Simulation summary

K4SnSe4 (Pnma, orthorhombic) / r2SCAN+rVV10 / binding energy of a hydrogen-like donor 103.6 meV / orbital radius of a hydrogen-like donor 9.0 Å / static permittivity that screens a point charge 8.4
MgHgTe2 (I-42d) / r²SCAN / binding energy of a hydrogen-like donor 10.5 meV / orbital radius of a hydrogen-like donor 51.8 Å / static permittivity that screens a point charge 13.2
MgAl2GeN4 (I-42m, tetragonal) / r²SCAN / binding energy of a hydrogen-like donor 77.1 meV / orbital radius of a hydrogen-like donor 11.2 Å / static permittivity that screens a point charge 8.3
stannite CZGeS (I-42m, tetragonal) / r²SCAN / binding energy of a hydrogen-like donor 22.4 meV / orbital radius of a hydrogen-like donor 30.6 Å / static permittivity that screens a point charge 10.5
perovskite barium hafnium sulfide / r2SCAN+rVV10 / binding energy of a hydrogen-like donor 2.9 meV / orbital radius of a hydrogen-like donor 56.6 Å / static permittivity that screens a point charge 44.4
CaBi4O9 (Cmc21, orthorhombic) / r²SCAN / binding energy of a hydrogen-like donor 16.5 meV / orbital radius of a hydrogen-like donor 14.7 Å / static permittivity that screens a point charge 29.8
SnSi2O6 (C2/c, monoclinic) / r²SCAN / binding energy of a hydrogen-like donor 209.0 meV / orbital radius of a hydrogen-like donor 5.4 Å / static permittivity that screens a point charge 6.6
CuPt-ordered Ga0.5Al0.5As (R3m, rhombohedral) / r2SCAN+rVV10 / binding energy of a hydrogen-like donor 9.7 meV / orbital radius of a hydrogen-like donor 63.7 Å / static permittivity that screens a point charge 11.7
Mg3TeSe2 (P-3m1, trigonal) / r2SCAN+rVV10 / binding energy of a hydrogen-like donor 13.5 meV / orbital radius of a hydrogen-like donor 28.5 Å / static permittivity that screens a point charge 18.5
ordered Hg0.75Zn0.25S (P-43m, cubic) / r2SCAN+rVV10 / binding energy of a hydrogen-like donor 2.0 meV / orbital radius of a hydrogen-like donor 186.7 Å / static permittivity that screens a point charge 19.2
Cu2CdSiSe3S (Pmn21) / r²SCAN / binding energy of a hydrogen-like donor 19.5 meV / orbital radius of a hydrogen-like donor 36.0 Å / static permittivity that screens a point charge 10.2
Zn3Al2S6 (R3) / r²SCAN / binding energy of a hydrogen-like donor 59.3 meV / orbital radius of a hydrogen-like donor 15.3 Å / static permittivity that screens a point charge 7.9
ZnAlSbTe (R3m, rhombohedral) / r2SCAN+rVV10 / binding energy of a hydrogen-like donor 17.0 meV / orbital radius of a hydrogen-like donor 38.3 Å / static permittivity that screens a point charge 11.1
KTl2BSe3 (P21/m) / r2SCAN+rVV10 / binding energy of a hydrogen-like donor 28.3 meV / orbital radius of a hydrogen-like donor 13.5 Å / static permittivity that screens a point charge 19.3
Ba2Ca2Bi2S (I4/mmm, tetragonal) / r2SCAN+rVV10 / binding energy of a hydrogen-like donor 8.3 meV / orbital radius of a hydrogen-like donor 36.4 Å / static permittivity that screens a point charge 23.3
Mg2ZnSeS2 (Cmc21) / r²SCAN / binding energy of a hydrogen-like donor 69.3 meV / orbital radius of a hydrogen-like donor 14.4 Å / static permittivity that screens a point charge 7.2
SrGe3S4 (Pm, monoclinic) / r2SCAN+rVV10 / binding energy of a hydrogen-like donor 11.0 meV / orbital radius of a hydrogen-like donor 27.7 Å / static permittivity that screens a point charge 22.5
chalcopyrite cadmium germanium diphosphide (I-42d, tetragonal) / r²SCAN / binding energy of a hydrogen-like donor 8.3 meV / orbital radius of a hydrogen-like donor 65.4 Å / static permittivity that screens a point charge 13.2
ordered AgTe0.5S1.5 (Cc, monoclinic) / r2SCAN+rVV10 / binding energy of a hydrogen-like donor 46.0 meV / orbital radius of a hydrogen-like donor 11.1 Å / static permittivity that screens a point charge 13.9
GeS2 (C2/c) / r2SCAN+rVV10 / binding energy of a hydrogen-like donor 135.8 meV / orbital radius of a hydrogen-like donor 6.2 Å / static permittivity that screens a point charge 8.6
NaGaP (C2/m, monoclinic) / r2SCAN+rVV10 / binding energy of a hydrogen-like donor 17.8 meV / orbital radius of a hydrogen-like donor 27.5 Å / static permittivity that screens a point charge 14.4
Mg3CdSe4 (Pm-3m) / r2SCAN+rVV10 / binding energy of a hydrogen-like donor 5.7 meV / orbital radius of a hydrogen-like donor 61.5 Å / static permittivity that screens a point charge 20.7
Y3InO6 (R-3, rhombohedral) / r²SCAN / binding energy of a hydrogen-like donor 64.1 meV / orbital radius of a hydrogen-like donor 9.7 Å / static permittivity that screens a point charge 11.6
Ba2ZnS3 (Pnma, orthorhombic) / r²SCAN / binding energy of a hydrogen-like donor 80.4 meV / orbital radius of a hydrogen-like donor 7.3 Å / static permittivity that screens a point charge 12.6
Mg2ZnSe2S (Cmc21, orthorhombic) / r2SCAN+rVV10 / binding energy of a hydrogen-like donor 59.2 meV / orbital radius of a hydrogen-like donor 16.6 Å / static permittivity that screens a point charge 7.3
chalcopyrite copper aluminum selenide / r²SCAN / binding energy of a hydrogen-like donor 27.7 meV / orbital radius of a hydrogen-like donor 29.3 Å / static permittivity that screens a point charge 8.9
Mg4ZnSe5 (R3m) / r²SCAN / binding energy of a hydrogen-like donor 59.3 meV / orbital radius of a hydrogen-like donor 16.6 Å / static permittivity that screens a point charge 7.3
Mg3ZnSe4 (Pmn21) / r²SCAN / binding energy of a hydrogen-like donor 56.6 meV / orbital radius of a hydrogen-like donor 17.3 Å / static permittivity that screens a point charge 7.4
scheelite-type samarium orthoarsenate / r²SCAN / binding energy of a hydrogen-like donor 63.52 meV / orbital radius of a hydrogen-like donor 9.5 Å / static permittivity that screens a point charge 12.1
Sr2HfS4 (Pbca, orthorhombic) / r²SCAN / binding energy of a hydrogen-like donor 31.1 meV / orbital radius of a hydrogen-like donor 11.3 Å / static permittivity that screens a point charge 20.1
ordered Mg0.5Hg0.25Cd0.25S (I-4, tetragonal) / r2SCAN+rVV10 / binding energy of a hydrogen-like donor 44.3 meV / orbital radius of a hydrogen-like donor 18.0 Å / static permittivity that screens a point charge 9.1
AgZnGaS3 (I-42d) / r²SCAN / binding energy of a hydrogen-like donor 33.7 meV / orbital radius of a hydrogen-like donor 23.7 Å / static permittivity that screens a point charge 9.0